Simulation summary

[PBEsol] Co3GePtSi3 [#6], +2.4% biaxial strain parallel to (001) (remark: doubtful: it includes the strain energy of another functional's geometry): energy relative to the unstrained cell = 23.25 meV/atom